Computed values

When regular Si-O bond near the a-Y2O3/a-SiO2 interface (0.7 Å into the amorphous SiO2 from interface 1, total charge 0, reaction: Si-O + H2 → Si-H + H-O) is calculated with r2SCAN+rVV10 (remark: one path at one site in one model; may include a change elsewhere in the stack; not checked against measurements), the energy barrier from the initial state to the transition state is 1.30 eV, the backward barrier is 1.39 eV and the energy of reaction (final minus initial state) is -0.09 eV. We ran HSE06 (partly with r2SCAN force constants) + T-matrix and Boltzmann transport on H replacing Se (H_Se) in zincblende zinc selenide (charge +1, H relaxed off the site, no free-carrier scattering) (remark: the same calculation in r2SCAN missed its lab check on dopants that give free carriers; the defect's scattering is probably a little low) and found that its phonon thermal conductivity at 300 K and a defect density of 1 × 10¹⁷ cm⁻³ is 17.5 W/m-K, its κph (T = 300 K, n_def = 1 × 10¹⁸ cm⁻³) is 17.3 W/m-K, its lattice thermal conductivity at 300 K for a defect concentration of 1 × 10¹⁹ cm⁻³ is 15.6 W/m-K, its lattice thermal conductivity κL (300 K, 1e20 defects/cm³) is 9.43 W/m-K and its phonon thermal conductivity at 300 K and a defect density of 1 × 10²¹ cm⁻³ is 3.65 W/m-K.